Simulation summary

Q: What does r²SCAN give for Pt<sub>6</sub>PdLa<sub>2</sub>B (space group R-3m)?
A: The resistivity–mean free path product along the worst axis is 16.8 ×10⁻¹⁶ Ω m².

Task: estimate the r²SCAN result for Al<sub>3</sub>AuCa<sub>3</sub> (space group C2/m).
Answer: resistivity–mean free path product along the worst axis 30.3 ×10⁻¹⁶ Ω m²